Simulation summary

DFT (r2SCAN) predicts that KAu4In6 (space group P-6m2) has a shear modulus of 21.5 GPa, a Young's modulus of 58.2 GPa, a Poisson ratio of 0.35, a density of 9.82 g/cm³, a hydrostatic bulk modulus of 64.9 GPa and a universal anisotropy index of 0.08.
DFT (r2SCAN) gives V7Fe (space group I4/mmm) a shear modulus of 43.9 GPa, a Young's modulus of 121 GPa, a Poisson ratio of 0.37, a density of 6.67 g/cm³, a hydrostatic bulk modulus of 157 GPa and a universal anisotropy index of 1.9.
r2SCAN+rVV10 predicts that C13H12O4 (space group P21) has a shear modulus of 5.8 GPa, a Young's modulus of 15.2 GPa, a Poisson ratio of 0.31, a density of 1.51 g/cm³, a hydrostatic bulk modulus of 12.7 GPa and a universal anisotropy index of 1.4.
In experiments on GaS (P63/mmc), the density is 3.864 g/cm³ and the bulk modulus is 37 GPa. r2SCAN+rVV10 predicts that gallium(II) sulfide (GaS) (space group C2/m) has a shear modulus of 19.5 GPa, a Young's modulus of 48.4 GPa, a Poisson ratio of 0.24, a density of 3.88 g/cm³, a hydrostatic bulk modulus of 22.9 GPa and a universal anisotropy index of 4.5.
DFT (r2SCAN) predicts that Cu5(SeO3)4Cl2 (space group P21/c) has a shear modulus of 19.9 GPa, a Young's modulus of 50.7 GPa, a Poisson ratio of 0.28, a density of 4.33 g/cm³, a hydrostatic bulk modulus of 34.9 GPa and a universal anisotropy index of 0.95.
DFT (r2SCAN) predicts that Y5Co5Ga (space group Cmcm) has a shear modulus of 28.5 GPa, a Young's modulus of 76.3 GPa, a Poisson ratio of 0.34, a density of 6.16 g/cm³, a hydrostatic bulk modulus of 76.3 GPa and a universal anisotropy index of 0.22.
r2SCAN+rVV10 gives Ga2BiP (space group I-42d) a shear modulus of 39.1 GPa, a Young's modulus of 97.2 GPa, a Poisson ratio of 0.24, a density of 6.30 g/cm³, a hydrostatic bulk modulus of 63.4 GPa and a universal anisotropy index of 0.48.
DFT (r2SCAN) gives Rb2SeF6 (space group P-3m1) a shear modulus of 14.8 GPa, a Young's modulus of 37.7 GPa, a Poisson ratio of 0.28, a density of 4.06 g/cm³, a hydrostatic bulk modulus of 28.1 GPa and a universal anisotropy index of 0.24.